DFT-HSE06 predicts that aluminum thallium sulfate (space group P-3m1) has a theoretical band gap of 6.50 eV.